CoNiSb2 in P-3m1 by r2SCAN+rVV10 => enthalpy of formation -0.16 eV per atom
tetragonal Ag$_{2}$SrO$_{2}$ (silver strontium oxide) in I4$_{1}$/amd by DFT (PBE) => enthalpy of formation -1.14 eV per atom
hexagonal YbNi$_{4}$B (ytterbium nickel boride) in P6/mmm by DFT (r2SCAN) => enthalpy of formation -0.39 eV per atom
hexagonal GdMg$_{6}$Pt$_{3}$ intermetallic in P6$_{3}$/m by DFT (r2SCAN) => enthalpy of formation -0.73 eV per atom
orthorhombic Hf$_{3}$TiO$_{8}$ (hafnium titanium oxide) in Fmm2 by r2SCANh => enthalpy of formation -3.68 eV per atom
tetragonal USbTe in P4/nmm by DFT (PBE) => enthalpy of formation -0.56 eV per atom
monoclinic Li$_{2}$Au$_{2}$Si (lithium gold silicide) in C2/m by DFT (r2SCAN) => enthalpy of formation -0.44 eV per atom
cubic KIn$_{3}$Br$_{4}$ (potassium indium bromide) in Pm$\bar{3}$m by r2SCAN+rVV10 => enthalpy of formation -1.00 eV per atom
Cu2Cr4Te3Se3 in P31m by r2SCAN+rVV10 => enthalpy of formation -0.40 eV per atom
cubic HgCr$_{2}$F$_{6}$ (mercury chromium fluoride) in Fd$\bar{3}$m by r2SCAN+U => enthalpy of formation -2.65 eV per atom
Y7Pt3 in P63mc by DFT (r2SCAN) => enthalpy of formation -0.89 eV per atom
monoclinic Cr$_{2}$OCl$_{2}$ in C2/c by r2SCAN+U => enthalpy of formation -1.53 eV per atom
tetragonal distrontium rhodate in I4/mmm by DFT (r2SCAN) => enthalpy of formation -2.21 eV per atom
Be3MnN3 in Cmcm by DFT (r2SCAN) => enthalpy of formation -0.94 eV per atom
cubic MnPdTe (manganese palladium telluride) in F$\bar{4}$3m by r2SCAN+rVV10 => enthalpy of formation -0.45 eV per atom
Cr2VS3 in P63/mcm by DFT (r2SCAN) => enthalpy of formation -1.00 eV per atom
tetragonal Li$_{3}$Mn$_{2}$CoP$_{3}$ (lithium manganese cobalt phosphide) in P4/nmm by DFT (r2SCAN) => enthalpy of formation -0.68 eV per atom
cubic CaEuSi$_{2}$O$_{6}$ in Fm$\bar{3}$m by DFT (r2SCAN) => enthalpy of formation -2.99 eV per atom
MgZnSi in F-43m by hybrid DFT (HSE06) => enthalpy of formation -0.04 eV per atom
hexagonal TmCuGe (thulium copper germanide) in P6$_{3}$mc by DFT (r2SCAN) => enthalpy of formation -0.76 eV per atom
tetragonal V$_{8}$O (vanadium oxide) in P4$_{2}$/mnm by DFT (r2SCAN) => enthalpy of formation -0.55 eV per atom
krausite (KFe(SO$_{4}$)$_{2}$·H$_{2}$O) by r2SCAN+rVV10 => enthalpy of formation -1.61 eV per atom
hexagonal Y$_{3}$CoAl$_{3}$Si$_{2}$ (yttrium cobalt aluminum silicide) in P$\bar{6}$2m by DFT (r2SCAN) => enthalpy of formation -0.72 eV per atom
orthorhombic BaHfSe$_{3}$ (barium hafnium selenide) in Pnma by r2SCAN+rVV10 => enthalpy of formation -1.94 eV per atom